We ran r²SCAN+rVV10//rev-vdW-DF2 on the reaction MoCp2* → Mo(Cp)* + (Cp)* on Si-terminated Mo5Si3(110) (remark: this method puts whole depositions too far uphill) and found that its reaction energy (each species adsorbed separately) is -0.53 eV. We ran PBEsol ΔSCF on r²SCAN+rVV10 geometries on a surface Hf atom (bonded to 4 F and 4 O; 2.2 Å below the adsorbate-free surface's top heavy atom; one of 2 alike) beside reacted SF4 (split into F3S (with no bond to the surface) and F (on Hf)) on fluorinated monoclinic HfO₂(1̄11) with a surface F density of 18.3 × 10¹⁴ cm⁻² (θ = 0.76 nm⁻²) (remark: its lab check passed, but had no case like this; the surface is metastable, as it has a lower form; its calibration, in a metal, may not carry over; other products may be lower; less sure for a transition metal in a compound) and found that its core-level Hf 4f7/2 binding energy (from the vacuum level of the adsorbate-free surface, calibrated to one measured line) is 24.22 eV. We ran rev-vdW-DF2 on adsorbed Si₂Cl₆ on iPr-amd-precovered (1.3 nm⁻²) Co/Si-terminated CoSi(100) (1.56 nm² cell, iPr-amd: N,N'-diisopropylacetamidinate) (remark: this method missed its lab check on clean surfaces) and found that its adsorption energy (negative if bound) is -1.35 eV. When Pt on Ga's site in zinc-blende GaP in F-43m (charge +1, spin 1, about Cs symmetry, nucleus: P with 1 Pt at 2.34 Å and 3 Ga at 2.38 to 2.39 Å, 2.34 Å from the atom with the most spin) is calculated with r²SCAN on HSE06 geometries (remark: the ground state is unsure; the isotropic part lacks core polarization), the isotropic ³¹P hyperfine coupling a is 123 MHz and the axial ³¹P hyperfine coupling b (A∥ = a + 2b) is 37.9 MHz. When the recoil ejection of Br from the surface of initially clean Al(110) with 1.1 Br atoms added per nm² (kick along the outward normal to the Br atom, which has 1 Br-Al bond to the surface and is outermost, 0.90 nm² cell at 0 K, one trajectory after a recoil of 3.392 eV, the departing fragment being the kicked atoms with any ligands that hung on them, less any that have broken away) is calculated with r²SCAN molecular dynamics, the greatest force pulling the departing fragment back is 1.97 eV/Å and the rise of the departing fragment at the greatest force is 1.76 Å. We ran r²SCAN on the complex formed by a native C interstitial and Sc substituting for Si in 4H-silicon carbide (quasi-cubic Si site, spin moment 0 μB in charge state +1 and 1 μB in charge state 0) (remark: such energies were too low in their lab check) and found that its vertical emission energy if radiative (electron capture at charge +1) is 0.76 eV, its vertical photoionization energy (electron release from charge 0) is 2.04 eV, its vertical emission energy if radiative (hole capture at charge 0) is 0.56 eV and its vertical photoionization energy (hole release from charge +1) is 1.85 eV. When W diffusion along the coincidence interface of Ru(0001) with Ti(0001) (coincidence lattice with 16:13 surface cells, θ = 13.9°, ε(Ti) = 2.2%, 2.2%) is calculated with r²SCAN (remark: this method missed its lab check; an idealized interface; metastable, as the host can rebuild around the defect), the segregation energy from its most stable site in bulk Ru (negative if bound) is -0.12 eV. We ran HSE on an added Cl atom (bonded to 1 Ga at 2.41 Å and 1 Zn at 2.46 Å with an angle of 142°; 0.6 Å into the amorphous InGaZnO4 from the interface) at an O vacancy with added 2 Cl (charge 0; 0.9 Å into the amorphous InGaZnO4 from the interface) in a stack of a-Al₂O₃-coated a-InGaZnO₄ (remark: one small model of the interface; includes a wider rearrangement of the stack) and found that its intrinsic-atomic-orbital (IAO) charge of Cl (ground state) is -0.31 e.